clean Cu(100), ordered monolayer of the carboxylic acid C13H26O2 (R-COOH → RCOO* + ½ H2, R = dodecyl), coverage 5.26 molecules nm⁻², 2 per surface cell
functional: optB88-vdW on rev-vdW-DF2 geometries
remark: not checked against measurements
ΔE_rxn per molecule (vs uncoated surface + gas, negative if favourable): -2.41 eV

α-Al2O3 (surface orientation (0001), no adsorbates), ordered monolayer of the alcohol C8H18O (R-OH → RO* + H*, R = octyl, H* on a surface anion), coverage 2.56 molecules nm⁻², 1 per surface cell
functional: r2SCAN+rVV10 on rev-vdW-DF2 geometries
remark: not checked against measurements
ΔE_rxn per molecule (vs uncoated surface + gas, negative if favourable): -2.36 eV